* bare Co(0001) surface, surface Co atom (bonded to 9 Co, and to Mo of the adsorbate; 0.2 Å below the adsorbate-free surface's top heavy atom) beside reacted MoCl5 (split into Cl4Mo (on Co) and Cl (on Co)), surface concentration Γ = 1.19 nm⁻²: r²SCAN ΔSCF on r²SCAN+rVV10 geometries (remark: its lab check passed, but had no case like this; its calibration, in a metal, may not carry over; other products may be lower; about the mean of a spin-split line) Co 2p3/2 core-level binding energy relative to EF (calibrated against one experimental peak) 778.58 eV